rev-vdW-DF2 predicts that the reaction Ru(Me-amd)2(CO)2* → Ru(CH3NC(CH3)NCH2)(Me-amd)(CO)2* + H* on Ru(0001) (Me-amd: N,N'-dimethylacetamidinate) (remark: this method puts whole depositions too far uphill) has a reaction energy (each species adsorbed separately) of -1.57 eV.
optB88-vdW//r²SCAN+rVV10 gives the reaction PhPO3H2 → C6H6O3P* + H* (by O-H scission; PhPO3H2 = phenylphosphonic acid) on bare Mo(110) (1.12 nm² cell) (remark: not checked against measurements) a reaction energy (from the separated reactants to the adsorbed products) of -5.36 eV.
r²SCAN+rVV10 gives the reaction Ru(tmm)(CO)3 → Ru(tmm)(CO)2* + CO (Ru(tmm)(CO)3 = tricarbonyl(trimethylenemethane)ruthenium) at a full inhibitor layer of 1,3-dimethylimidazol-2-ylidene (bound by IMe + H* → C5H9N2*; 0.7 per nm²) on amorphous SiO2 with 4.1 OH per nm² (1.45 nm² cell) (remark: not checked against measurements; one patch of a glass that a learned potential made; the slab has a lower form) a reaction energy (from the separated reactants to the adsorbed products) of 0.33 eV and a reaction energy (from the separated reactants to the separated products) of 0.53 eV.